formula & space group & method & remark & E_form [eV atom⁻¹] \\
\hline
SnMgO₂ & P4/nmm, tetragonal & rVV10 & - & -1.95 \\
cubic RbPbI3 & Pm-3m & PBE & - & -1.08 \\
WNbCN & P3m1, trigonal & LDA & doubtful: it includes the strain energy of another functional's geometry & -0.64 \\
Sn₅Si₇ & P3m1, trigonal & TPSS & doubtful: it includes the strain energy of another functional's geometry & 0.19 \\